Computed values

The band of the torsion of SiH bonded to Si (mixed with the wag of H bonded to two Si; one mode per cell) at the reacting site after the step Si2H5* → SiH* + SiH4(g) (at two bonded surface atoms (Si-Si2H5 and Si-H)) on Si(110) covered with hydrogen except at the reacting site (1.3 nm² surface cell) was studied in DFT (PBEsol) (remark: not checked against measurements; the product may have lower forms; less sure, as it couples to atoms that were held; rough, from few k-points), where its infrared band strength per cell, summed over the two in-plane axes equals 51 km/mol.
Within DFT (PBEsol), the band of the Si-O stretch of O bonded to Hf and Si (mixed with the motion of the slab's own bonds; one mode per cell) at the reacting site after the step O-H* + Hf(MeCp)2Me(OMe) → O-Hf(MeCp)2(OMe)* + CH4 on hydroxylated (101) face of α-cristobalite SiO$_{2}$ with 4.9 OH nm⁻² present as single silanols (1.6 nm² surface cell) (remark: not checked against measurements; the product may have lower forms) is found to have an I$_{IR}$ per cell (E ⊥ surface) of 240 km/mol.